formula; case; functional; remark; energy of removal at the most favourable site found, using surface ligands where any are needed [eV]
H-passivated 4H-SiC(0001), one H per surface Si, after H→Cl exchange of 6.1 atoms per nm²; removal of one surface atom as CCl4(g), periodic surface cell, 0.98 nm² in area; rev-vdW-DF2//r²SCAN+rVV10; "not checked against measurements; an upper bound; on the hexagonally stacked one of this polytype's two terraces"; 14.46